Calculated properties

[DFT (LDA)] tetragonal ordered HfSn0.25Ge0.25Si0.5O4 (#115), neutral interstitial O, supercell size: 24 atoms, reference: pure elements (remark: doubtful: it includes the strain energy of another functional's geometry): formation energy = 1.19 eV
[DFT (r2SCAN)] orthorhombic PdAuSn8 (#21), (010) surface plane, d_slab = 11.8 Å (remark: doubtful: it includes the strain energy of another functional's geometry): surface energy = 0.36 J/m2
[PET-MAD-S 1.6 (machine-learned potential)] orthorhombic CoNiGe2 (#26), (010) surface plane, d_slab = 17.8 Å: surface energy = 2.10 J/m2
[DFT-PBE] Pd2Ni3, (100) film, about 7 Å thick ({211} on the underlying cubic axes), with Pt for the outermost Pd: magnetic moment = 0.59 μB/atom
[DFT (r2SCAN)] rhombohedral VTaC2 (#166), (11-20) surface plane, d_slab = 7.7 Å: density of states within about 0.2 eV of the Fermi level = 0.552 states/eV per atom
[DFT-PBEsol] fcc Co, (111) surface plane, d_slab = 22.1 Å: density of states at the Fermi level = 1.123 states/eV per atom, spin polarisation near the Fermi level = -72.82 %, largest spin moment on one atom = 1.703 μB
[PBE+D3(BJ)] tetragonal ZnCl2 (#137), 2D sheet, 2-layer: cleavage energy = 0.20 J/m2
[SCAN] rhombohedral MnBiSbTe4 (#160): largest spin moment on one atom = 4.311 μB
[DFT-PBE] A15 Nb3Ge, Sb-for-Ge substitution, doped with 25% antimony (remark: doubtful): density of states within about 0.4 eV of the Fermi level = 0.901 states/eV per atom
[DFT (r2SCAN)] Cd2FeCoBr8, sheet (remark: doubtful: the cell isn't fully relaxed): work function = 5.82 eV
[DFT (LDA)] trigonal GeBi2Sb2Se7 (#156), Sn-for-Bi substitution (site 1 of 2), sublattice concentration 1/6: computed gap between filled and empty levels = 0.000 eV
[r²SCAN+rVV10] tetragonal LiTiO2 (#141), (001) surface plane, d_slab = 8.4 Å (remark: doubtful: it includes the strain energy of another functional's geometry): surface energy = 1.19 J/m2